{"compound": "TiO(C₂H₄O₂)(OH)₂²⁻ ion in water solution", "system": "distorted square pyramidal, singlet, ligand bound by 2 alcohol O; ligand, in any protonation state: ethylene glycol", "method": "B3LYP-D4/C-PCM with no outer waters", "largest harmonic wavenumber [cm-1]": 3818}
{"compound": "[Pt(HSO₄)(H₂O)₃]⁺ cation in water", "system": "square planar, singlet, ligand bound by 1 sulfuryl O, protonated at sulfuryl O; ligand, in any protonation state: sulfate", "method": "B3LYP-D4/C-PCM with no outer waters", "largest harmonic wavenumber [cm-1]": 3755}
{"compound": "[WO₂F(OH)₃]³⁻ anion in water", "system": "distorted octahedral, doublet", "method": "B3LYP-D4/C-PCM with no outer waters", "largest harmonic wavenumber [cm-1]": 3811}
{"compound": "water-solvated [Sb(C₂H₄NO₂)₂(OH)(H₂O)] complex", "system": "distorted pentagonal pyramidal, singlet, ligand bound by 2 amine N and 2 carboxyl O; ligand, in any protonation state: glycinate", "method": "B3LYP-D4/C-PCM with no outer waters", "largest harmonic wavenumber [cm-1]": 3826}
{"compound": "aqueous [Mn(C2H6O7P2)(H2O)4]⁺", "system": "octahedral, quintet, ligand bound by 2 phosphoryl O, protonated at alcohol O and phosphoryl O ×2; ligand, in any protonation state: 1-hydroxyethane-1,1-diphosphonate", "method": "B3LYP-D4/C-PCM with no outer waters", "largest harmonic wavenumber [cm-1]": 3827}
{"compound": "water-solvated [Hg(C₂H₄NO₂)₂(H₂O)₂] complex", "system": "distorted octahedral, singlet, ligand bound by 2 amine N and 2 carboxyl O; ligand, in any protonation state: glycinate", "method": "B3LYP-D4/C-PCM with no outer waters", "largest harmonic wavenumber [cm-1]": 3846}
{"compound": "dication [Ti(C₂H₄NO₂)(OH)(H₂O)₃]²⁺ in water", "system": "distorted octahedral, singlet, ligand bound by 1 O on N and 1 carbonyl O, protonated at amide N; ligand, in any protonation state: acetohydroxamate", "method": "B3LYP-D4/C-PCM with no outer waters", "largest harmonic wavenumber [cm-1]": 3794}
{"compound": "monoanion [Co(C₁₀H₁₃N₂O₈)(H₂O)]⁻ in water solution", "system": "distorted octahedral, quartet, ligand bound by 2 amine N and 3 carboxyl O, protonated at carboxyl O; ligand, in any protonation state: ethylenediaminetetraacetate", "method": "B3LYP-D4/C-PCM with no outer waters", "largest harmonic wavenumber [cm-1]": 3803}
{"compound": "monoanion [La(C₃H₂O₄)₂(H₂O)₇]⁻ in water solution", "system": "tricapped trigonal prismatic, singlet, ligand bound by 2 carboxyl O; ligand, in any protonation state: malonate", "method": "B3LYP-D4/C-PCM with no outer waters", "largest harmonic wavenumber [cm-1]": 3821}
{"compound": "water-solvated [Fe(C₂H₃O₂)₃(H₂O)₃] complex", "system": "octahedral, sextet, ligand bound by 3 carboxyl O; ligand, in any protonation state: acetate", "method": "B3LYP-D4/C-PCM with no outer waters", "largest harmonic wavenumber [cm-1]": 3785}
{"compound": "MoOCl₂(OH)₃²⁻ ion in water solution", "system": "distorted octahedral, doublet", "method": "B3LYP-D4/C-PCM with no outer waters", "largest harmonic wavenumber [cm-1]": 3825}
{"compound": "water-solvated [Fe(H₃SiO₄)₂(H₂O)₄] complex", "system": "octahedral, quintet, ligand bound by 2 O, protonated at O ×6; ligand, in any protonation state: silicate", "method": "B3LYP-D4/C-PCM with no outer waters", "largest harmonic wavenumber [cm-1]": 3834}
{"compound": "Pt(SO₄)₂(H₂O)₂²⁻ ion in water solution", "system": "square planar, singlet, ligand bound by 2 sulfuryl O; ligand, in any protonation state: sulfate", "method": "B3LYP-D4/C-PCM with no outer waters", "largest harmonic wavenumber [cm-1]": 3749}
{"compound": "aqueous [Co(C6H15NO3)(H2O)2]²⁺", "system": "distorted octahedral, quartet, ligand bound by 3 alcohol OH and 1 amine N, protonated at coordinated alcohol O ×3; ligand, in any protonation state: triethanolamine", "method": "B3LYP-D4/C-PCM with no outer waters", "largest harmonic wavenumber [cm-1]": 3835}
{"compound": "aqueous [In(CN)(H2O)5]²⁺", "system": "octahedral, singlet, ligand bound by 1 C; ligand, in any protonation state: cyanide", "method": "B3LYP-D4/C-PCM with no outer waters", "largest harmonic wavenumber [cm-1]": 3799}
{"compound": "dication [Pt(C₂H₇NO)₂]²⁺ in water", "system": "square planar, singlet, ligand bound by 2 alcohol OH and 2 amine N, protonated at coordinated alcohol O ×2; ligand, in any protonation state: ethanolamine", "method": "B3LYP-D4/C-PCM with no outer waters", "largest harmonic wavenumber [cm-1]": 3727}
{"compound": "dication [Fe(C₅H₁₁NO₂S)(OH)(H₂O)₄]²⁺ in water", "system": "octahedral, sextet, ligand bound by 1 carboxyl O, protonated at amine N; ligand, in any protonation state: L-methioninate", "method": "B3LYP-D4/C-PCM with no outer waters", "largest harmonic wavenumber [cm-1]": 3812}
{"compound": "monoanion [Cu(C₄H₄O₅)(H₂O)₃]⁻ in water solution", "system": "roughly seesaw, singlet, ligand bound by 1 carboxyl O, protonated at alcohol O; ligand, in any protonation state: L-malate", "method": "B3LYP-D4/C-PCM with no outer waters", "largest harmonic wavenumber [cm-1]": 3822}
{"compound": "monoanion [La(C₆H₄O₂)₂(H₂O)₅]⁻ in water solution", "system": "distorted capped square antiprismatic, singlet, ligand bound by 4 phenolic O; ligand, in any protonation state: catecholate", "method": "B3LYP-D4/C-PCM with no outer waters", "largest harmonic wavenumber [cm-1]": 3816}
{"compound": "water-solvated [Ru(C₂H₃O₂)₂(OH)(H₂O)₃] complex", "system": "octahedral, doublet, ligand bound by 2 carboxyl O; ligand, in any protonation state: acetate", "method": "B3LYP-D4/C-PCM with no outer waters", "largest harmonic wavenumber [cm-1]": 3793}
{"compound": "monoanion [Ce(C₆H₄O₂)₂(H₂O)₄]⁻ in water solution", "system": "distorted dodecahedral, doublet, ligand bound by 4 phenolic O; ligand, in any protonation state: catecholate", "method": "B3LYP-D4/C-PCM with no outer waters", "largest harmonic wavenumber [cm-1]": 3816}
{"compound": "aqueous [Ag(C3H3N2)2]⁻", "system": "linear, singlet, ligand bound by 2 ring N; ligand, in any protonation state: pyrazole", "method": "B3LYP-D4/C-PCM with no outer waters", "largest harmonic wavenumber [cm-1]": 3250}